First-principles data

At the r2SCAN+rVV10 level, MeOH adsorbed on bare InP(110) (coverage 0.68 per nm², intact) (remark: this method missed its lab check) shows an Ead (negative values indicate attraction to the surface) of -1.02 eV. According to DFT (r2SCAN), the Zn–vacancy complex (ZnGa–VO) in IGZO (P2/m, no. 10) (row-ordered Ga/Zn, charge state +1, at the O site coordinated by 2 Ga (1.88–2.15 Å) and 2 Zn (1.97 Å)) has a net Bader charge of one zinc atom located 1.1 Å from the centre of the defect of 1.28 e, a net Bader charge of one oxygen atom located 2.0 Å from the centre of the defect of -1.29 e, a net Bader charge of one oxygen atom located 2.2 Å from the centre of the defect of -1.28 e, an O Bader charge (mean of 2 atoms, 2.5 Å from defect centre) of -1.29 e, a net Bader charge of one gallium atom located 2.7 Å from the centre of the defect of 1.87 e and a Zn Bader charge (mean of 2 atoms, 2.9 Å from defect centre) of 1.28 e. According to transition-state theory on r2SCAN+rVV10, the reaction Ru(dmbd)(CO)3 → Ru(dmbd)(CO)2* + CO* (Ru(dmbd)(CO)3 = tricarbonyl(2,3-dimethylbutadiene)ruthenium) at a full inhibitor layer of ethanol (bound by EtOH → C2H5O* + ½ H2; 4.7 per nm²) on bare (111) face of copper (supercell area 1.48 nm², p_gas = 10 Pa) (remark: not checked against measurements; from a constrained structure, not a true saddle; the inhibitors move aside, over an unknown barrier; the product can fall back, so it assumes a further step that takes 1 s; with estimated vibrations) has a log10 of the site-normalized net reaction rate in s⁻¹ at 150 °C, with competing channels neglected of -23.4, a log10 of the site-normalized net reaction rate in s⁻¹ at 250 °C, with competing channels neglected of -22.1 and a log10 of the site-normalized net reaction rate in s⁻¹ at 350 °C, with competing channels neglected of -21.2. At the r2SCAN+rVV10 level, W(NtBu)2(NMe2)2 adsorbed on β-Si3N4(0001) with 6.0 OH and 6.0 NH per nm² (undissociated, 0.67 molecules/nm²) (remark: not checked against measurements; the surface is metastable, as it has a lower form) shows an Ead (negative values indicate attraction to the surface) of -1.06 eV. According to hybrid DFT (HSE06), N on O's site next to Si on Hf's site in monoclinic HfO2 (P21/c) (in its lowest form at each charge) (remark: the supercell may bias an open shell's anisotropy; its two charges lie on unlike sites or axes; not checked against measurements) has a thermodynamic transition level ε(+2/-1) relative to the valence band maximum at a hydrostatic volumetric strain of +1.5% of 2.190 eV, a CTL (+2/-1) referenced to the valence band edge, -2% in-plane biaxial strain on (001) of 2.197 eV and an ε(+2/-1) − E_VBM under [100] uniaxial stress at -1% strain of 2.205 eV. At the transition-state theory on ωB97M-V//r2SCAN+rVV10 level, the reaction O-H* + Si(nPr)(OMe)3 → O-Si(nPr)(OMe)2* + MeOH (Si(nPr)(OMe)3 = trimethoxy(propyl)silane) on amorphous WO3 with 4.1 × 10¹⁴ OH/cm² (model of W native oxide) (supercell area 1.46 nm², p_gas = 10 Pa) (remark: not checked against measurements; an upper limit; one patch of a glass that a learned potential made) shows an Ea for desorption of the gaseous product (Arrhenius, 250 °C) of 0.71 eV and a log10 k_des (k_des in s⁻¹) for the gaseous product at 250 °C of 10.7. According to r2SCAN+rVV10//rev-vdW-DF2, SiCl3N(CH3)2* → N(CH3)2* + SiCl3* over the Si-terminated (011) facet of IrSi (b < a < c) (remark: the same calculation in rev-vdW-DF2 missed its lab check; only an estimate, as no saddle converged; further bonds break past the saddle) has an Ea from the adsorbed reactant of 0.42 eV and a transition-state energy referenced to the vapor-phase reactant of -0.88 eV. At the rev-vdW-DF2//r2SCAN+rVV10 level, the reaction SiCl4 → SiCl3* + Cl* on bare Si(100), with buckled dimers (p(2×2)) (1.18 nm² cell) (remark: not checked against measurements; the path was followed in a higher electronic state) shows an energy change of reaction from isolated reactants to adsorbed products of -2.11 eV. According to harmonic transition-state theory on rev-vdW-DF2, the reaction Mo((CH3)3CN)(NH3)* → Mo((CH3)3CN)* + NH3* on Mo/N-terminated β-Mo2N(001) (remark: this method missed its lab check on barriers) has a log10(k1/s⁻¹), forward step, T = 200 °C of 6.0, a log10(k1/s⁻¹), forward step, T = 300 °C of 7.3 and a log10(k1/s⁻¹), forward step, T = 400 °C of 8.2. According to scalar-relativistic MP2, a pair of neutral Se and Xe atoms in vacuum (collision treated classically, repulsive wall only, lowest state found, as a function of relative translational energy) (remark: not checked against measurements) has a momentum-transport cross section for collisions at 100 eV of 5.33 Å² and a momentum-transport cross section for collisions at 300 eV of 3.28 Å². According to r2SCAN+rVV10, polar orthorhombic (Pca21) HfO2 with Y on 6.25% of the cation sites and Ta on 6.25% of the cation sites ((001) film at +2% biaxial strain, one quasi-random Hf28Y2Ta2O64 cell) has a mass per unit volume of 9.936 g/cc and an effective polar phonon frequency of 281 cm-1. At the RPBE on rescaled rev-vdW-DF2 geometries level, Br in place of one Ni atom in the top plane of the ferromagnetic Ni(111) surface (Br relaxes off the site) (remark: the same calculation in rev-vdW-DF2 missed its lab check on pure metals) shows a substitution energy with Br referenced to HBr(g) − ½ H2(g) and Ni to ferromagnetic bulk Ni of -0.26 eV and an E_seg (vs. equivalent site 4.0 Å deep, negative when this site is preferred) of -3.51 eV. According to PBEsol on HSE06 geometries, an O vacancy (charge +2; 6.4 Å into the amorphous InGaZnO4 from the interface; nearest its centre are O at 1.2 Å, Zn at 2.1 Å and Zn at 2.1 Å) in a stack of amorphous Al2O3 on amorphous InGaZnO4 (remark: atoms' shifts narrowly missed their lab check; one small model of the interface; includes a wider rearrangement of the stack; atoms move off their sites; the defect has rebonded away from its first site) has a defect-induced O 1s BE shift in the initial-state approximation (one atom, 1.2 Å from the defect center) of 1.24 eV, a defect-induced initial-state Zn 2p binding-energy shift averaged over 2 atoms 2.1 Å from the defect center of 0.79 eV, a defect-induced In 3d BE shift in the initial-state approximation (one atom, 2.1 Å from the defect center) of 0.66 eV, a defect-induced In 3d BE shift in the initial-state approximation (one atom, 2.3 Å from the defect center) of 0.82 eV, a defect-induced O 1s BE shift in the initial-state approximation (one atom, 2.4 Å from the defect center) of 1.24 eV and an initial-state O 1s core-electron binding energy shift (ΔCEBE) induced by the defect on one atom lying 2.5 Å from its centre, the lower in value of 2 classes at that radius of 0.62 eV. According to LC-ωPBE-D3(BJ)/SMD//B3LYP-D4, Si–Ge bond cleavage in SiH3-GeH3 (a cluster model of SiGe) by HF2⁻ in aqueous solution (associative attack at 1 molar etchant, with 3 more water molecules included explicitly) (remark: this method missed its lab check; ωB97M-V's barriers for Ge and SiGe are far above those from measured etch rates) has a Gibbs free energy barrier at 25 °C (largest rise from the reactants or any preceding minimum) of 93.9 kJ/mol and a common logarithm of the transition-state theory (TST) rate per bond per second in 1 molar etchant at 25 °C of -3.7. According to PW6B95-D3(BJ)//ωB97X-D3(BJ), a ligand-transfer intermediate in the gas-phase reaction ScCl3 + Al(C2H5)3 → Sc(C2H5)Cl2 + Al(C2H5)2Cl (on the singlet surface, new bonds made with the old ones still present) (remark: not checked against measurements) has a ΔH_298 with respect to the isolated reactants of -157.2 kJ/mol. According to r2SCAN+rVV10, one Al adatom on free-standing graphene with an isolated C vacancy at a biaxial tensile strain of 4% (adatom at its binding site) has an electrons lost by Al according to Bader charge analysis of 2.34 e, a m_Hirshfeld(Al) of 0.10 Bohr magnetons, a total spin magnetic moment of 1 Bohr magnetons and a shortest Al-C distance of 1.81 Å. According to ωB97X-D3(BJ), gaseous Ge(NHMe)4 (name: tetrakis(methylamino)germane) has a zero-point energy of 5.960 eV. According to ωB97M-V//r2SCAN+rVV10 with a CCSD(T) cluster correction, the reaction O-H* + O-SiH2I* → (O)2SiH2* + HI (later ligand exchange; following O-H* + SiH2I2 → O-SiH2I* + HI; the grafted Si is bonded to one O of the surface) on amorphous SiO2 with 4.1 OH per nm² (1.45 nm² cell) (remark: r2SCAN+rVV10 missed its lab check on barriers; one patch of a glass that a learned potential made) has an activation barrier of 0.88 eV and a ΔE‡_rev (adsorbed products) of 1.06 eV. According to DFT (r2SCAN), an In atom (neighbours O at 2.08, 2.08, 2.14, 2.31 and 2.31 Å; nearest metal Zn at 3.17 Å; 4.2 Å from the defect) at an O vacancy (charge +1; the missing O was bonded to 2 In and 2 Zn; nearest metals In at 1.9 Å, In at 2.3 Å, Zn at 2.3 Å, Zn at 2.4 Å and Zn at 3.4 Å) in a-InGaZnO (In:Ga:Zn = 1:3:2) (remark: a learned potential made the glass; this form is never the stable one in HSE06) has a s-like net spin within the atom's PAW radius of 0.014 electrons, a p component of the local spin magnetization in the PAW sphere of 0.005 electrons and a local d spin magnetization in the PAW sphere of 0.000 electrons. At the scalar-relativistic CCSD(T) level, a pair of neutral B and Ag atoms in vacuum (most stable electronic state found, E = 0 for the dissociated atoms) (remark: not checked against measurements) shows an interaction potential at an internuclear distance of 0.9 Å of 57.38 eV, an interaction potential at an internuclear distance of 1 Å of 34.15 eV, an interaction potential at an internuclear distance of 1.1 Å of 20.48 eV, an interaction potential at an internuclear distance of 1.2 Å of 12.14 eV, an interaction potential at an internuclear distance of 1.3 Å of 6.868 eV and an interaction potential at an internuclear distance of 1.4 Å of 3.463 eV. At the ωB97M-V/SMD//B3LYP-D4 with no outer waters level, the aqueous conversion of [Zn(C2H3O3)(H2O)4]⁺ (octahedral, singlet, ligand bound by 1 alcohol OH and 1 carboxyl O, protonated at coordinated alcohol O) to [Zn(C2H3O3)(H2O)3]⁺ (trigonal bipyramidal, singlet, ligand bound by 1 alcohol OH and 1 carboxyl O, protonated at coordinated alcohol O) (balanced by liquid water; ligand, in any protonation state: glycolate) (remark: not checked against measurements) shows a standard Gibbs energy difference (products − reactants) at 25 °C of 6.1 kJ/mol. According to r2SCAN+rVV10, wurtzite AlN with silicon substituted on 6.25% of cation sites and a compensating cation-vacancy concentration of 2.08% of cation sites ((0001) film, biaxial strain ε = 0%, one quasi-random cation arrangement in an Al44Si3N48 cell) has a mass per unit volume of 3.265 g/cc, an effective polar phonon frequency perpendicular to c of 670 cm-1 and an effective frequency of polar phonons polarised along c of 616 cm-1. According to DFT (r2SCAN), an O atom (bonded to 1 In, 1 Ga and 2 Zn; 3.65 Å from the defect) at interstitial H (charge +1; as a hydroxyl; nearest metals Zn at 2.5 Å, Zn at 2.7 Å, Ga at 2.8 Å, In at 2.8 Å and In at 2.9 Å) in amorphous In-Ga-Zn oxide (In:Ga:Zn = 2:2:1) (remark: such values missed their lab check; a learned potential made the glass) has a nuclear quadrupole coupling constant C_Q of ¹⁷O of 2.06 MHz and a quadrupolar asymmetry parameter ηQ of 0.66. At the r2SCAN+rVV10 level, ZrO2:Sc (6.25 cat%) in the monoclinic P21/c phase with compensating V_O on 1.56% of sites (εxx = εyy = +2% referred to the polar phase's (111) plane, this phase's own lowest-energy orientation, one SQS realization, Zr30Sc2O63) shows an effective coordination of Sc atoms of 6.2, a mean bond distance of Sc to its bonded neighbours of 2.130 Å, an effective coordination of Zr atoms of 6.6, a mean bond distance of Zr to its bonded neighbours of 2.138 Å, an effective coordination of O atoms of 3.4 and a mean bond distance of O to its bonded neighbours of 2.135 Å. According to PBEsol ΔSCF on r2SCAN+rVV10 geometries, a C atom (bonded to 2 H, O and C; one of 4 alike) of intact adsorbed Hf(OEt)4 on α-Al2O3 (0001) (hydroxylated, bridging OH: 15.3 nm⁻²) (areal coverage of 0.73 per square nanometer) (remark: not checked against measurements) has a core-level C 1s binding-energy shift (relative to C bonded to 2 H, O and C in gaseous Hf(OEt)4) of -0.89 eV. According to HSE06 (partly with r2SCAN force constants) + T-matrix and Boltzmann transport, a substitutional Mo impurity at the Ga site (MoGa) in gallium(III) phosphide (charge state +1, 2 unpaired electrons, free-carrier scattering neglected, defect concentration 1 × 10²⁰ cm⁻³) (remark: the same calculation in r2SCAN missed its lab check on dopants that give free carriers; the defect's scattering is probably a little low; leaves out scattering by the defect's spin or reorientation; from a small supercell, whose images affect the defect strongly) has a mode-averaged phonon-defect scattering rate at 0.5 THz with only the interatomic force constants (IFCs) perturbed of 0.0062 ns⁻¹, a mode-averaged phonon-defect scattering rate at 1 THz with only the interatomic force constants (IFCs) perturbed of 0.11 ns⁻¹, a mode-averaged phonon-defect scattering rate at 1.5 THz with only the interatomic force constants (IFCs) perturbed of 0.73 ns⁻¹, a mode-averaged phonon-defect scattering rate at 2 THz with only the interatomic force constants (IFCs) perturbed of 3.0 ns⁻¹ and a mode-averaged phonon-defect scattering rate at 3 THz with only the interatomic force constants (IFCs) perturbed of 26 ns⁻¹. According to r2SCAN + Boltzmann transport with a constant mean free path, Bi2Pd2Ba (P2_1/m, no. 11) (r2SCAN cell and atomic positions, with c > a > b) (remark: this method missed its lab check; without dispersion, so weakly bound layers or chains may lie too far apart; the bands' parts of the mean Hall coefficient nearly cancel, so unequal scattering could change even its sign; so anisotropic that a polycrystal's value can lie far from the mean) has an ordinary RH at 295 K (low-field limit, directional average, negative if electron-like) of 0.767 ×10⁻¹⁰ m³/C. According to B2GP-PLYP-D3(BJ)//ωB97X-D3(BJ), the gas-phase dissociative ionization e⁻ + TaCl4(NMe2) → TaCl3(NMe2)⁺ + Cl + 2 e⁻ (remark: not checked against measurements) has an Eth (thermochemical, 0 K) of 10.17 eV. At the HSE06 ΔSCF on r2SCAN+rVV10 geometries level, a C atom (bonded to H and 2 C; one of 3 alike) of intact adsorbed pyridine on bare GaAs(110) (coverage 0.74 per nm²) (remark: its lab check passed, but had no case like this; less sure, as electrons probably drifted into a level that the hole pulls down) shows a C 1s BE (vs. E_vac of the adsorbate-free surface, one-point calibration to experiment) of 290.47 eV. At the rev-vdW-DF2 level, Ir(cyclo[C(CH2)CHCHCHCH])(chd)* → Ir(chd)* + cyclo[C(CH2)CHCHCHCH]* on Ir(111) (chd: 1,3-cyclohexadiene) (remark: this method missed its lab check) shows an Ea from the adsorbed reactant of 0.34 eV. At the DFT (r2SCAN) level, a Zn atom (bonded to 4 O; 3.86 Å from the defect) at an O vacancy holding one H (charge -1; as H on metal; the missing O was bonded to 3 In and 1 Ga; nearest metals Ga at 1.6 Å, In at 2.2 Å, In at 2.4 Å, In at 2.5 Å and Ga at 3.4 Å) in a-InGaZnO (In:Ga:Zn = 2:1:2) (remark: not checked against measurements; a learned potential made the glass; the structure isn't a minimum in HSE06; it may ionize in a larger cell; metals trap two of the electrons, and in HSE06 such forms are almost never as stable as charge +1; without the cell's charged background, about 0.2 eV higher per unit of positive charge; with the core hole its sign may differ) shows a Zn 1s binding energy shift in the initial-state approximation, relative to the Zn mean in the pristine film of 0.19 eV and an initial-state ΔBE(Zn 1s) vs. the same atom without the defect of -0.15 eV. At the B2GP-PLYP-D3(BJ)//ωB97X-D3(BJ) level, the process e⁻ + WO2(NH2)2 → WO2(NH2)⁻ + NH2 (DEA, gas phase) (remark: not checked against measurements) shows an Eth (thermochemical, 0 K) of 2.58 eV.